Sn2LaGe2 [P-3m1, trigonal] by LAK → calculated energy gap 0.00 eV
MoTiSe2S2 [P-6m2, hexagonal], -3% (0001) biaxial strain, out-of-plane dimension fixed by DFT (LDA) → density of electronic states g(E) within roughly 0.2 eV on either side of the Fermi level 0.307 states/eV per atom